GGA-PBE predicts that In2GaSb3 (Pm, #6) (uniaxial strain ε = -1.5% along [001]) has a first-shell In bond distance (max.) of 2.873 Å and an avg. transverse strain εT of 0.373 %.